When the gas-phase reaction Hf(CH3)2Cp2 + Si(OH)(NH2)3 → Hf(OSi(NH2)3)(CH3)Cp2 + CH4 (second reactant: a molecular model of a silanol on nitride; surface modeled: silicon nitride) is calculated with transition-state theory with Eckart tunneling on PW6B95-D3(BJ)//ωB97X-D3(BJ) (remark: not checked against measurements), the log10 k at 100 °C (high-pressure limit, k in cm³ molecule⁻¹ s⁻¹) is -18.2, the log10 k at 200 °C (high-pressure limit, k in cm³ molecule⁻¹ s⁻¹) is -18.1, the log10 k at 300 °C (high-pressure limit, k in cm³ molecule⁻¹ s⁻¹) is -18.0 and the log10 k at 400 °C (high-pressure limit, k in cm³ molecule⁻¹ s⁻¹) is -18.0.